Formula	Space group	System	Theory	Result
Co7Nb2	C2/m, monoclinic	at 15 GPa	GGA-PBEsol	density of states N(E) averaged over approximately EF ± 0.2 eV 1.516 states/eV per atom; highest spin magnetic moment among all atomic sites 0.647 μB
NiOsPtRh	Pmmm, orthorhombic	-	OFR2	density of states N(E) averaged over approximately EF ± 0.2 eV 1.419 states/eV per atom; ⟨vF⟩ 3.203 10⁵ m/s
PdCuSn6	P-1	-	GGA-PBEsol	density of states N(E) averaged over approximately EF ± 0.2 eV 0.413 states/eV per atom
Sn5Pb3Si2	Imm2	-3% biaxial strain in the (010) plane	r²SCAN	density of states N(E) averaged over approximately EF ± 0.2 eV 0.134 states/eV per atom; ⟨σ∥⟩ (tension positive) -2.381 GPa